Calculated properties

Compound  Space group  Case  Method  Remark  Result
Pd₄CuGaAs  P4/mmm, No. 123  -  DFT-LDA  doubtful  density of states N(E) averaged over approximately EF ± 0.2 eV 0.492 states/eV per atom
LuIr  P6₃/mmc, No. 194  +2.4% uniaxial strain along [0001], other dimensions held  r2SCAN+D3(BJ)+SOC  -  density of states N(E) averaged over approximately EF ± 0.2 eV 0.745 states/eV per atom; average Fermi velocity 3.878 10⁵ m/s; strain energy 8.868 meV/atom; uniaxial stress (tension positive) 5.375 GPa